ωB97M-V//ωB97X-D3(BJ) gives the product complex of the gas-phase ligand exchange InCl3 + BBr3 → InBrCl2 + BBr2Cl (singlet) (remark: not checked against measurements) an enthalpy at 298 K relative to the separated reactants of -62.1 kJ/mol.
PBEsol on r2SCAN geometries gives cadmium diffusion by exchange with a vacancy in copper dialuminide (I4/mcm, No. 140) (on Al's site, paired with a vacancy of Al, rich limits set by the pure elements or spontaneous vacancies, ignoring other compounds) (remark: the same calculation in r2SCAN missed its lab check; an upper bound; diffusion in real samples may be far faster) an activation energy of diffusion with equilibrium vacancies (Cu-rich) of 1.73 eV and an activation energy of diffusion with equilibrium vacancies (Al-rich) of 2.00 eV.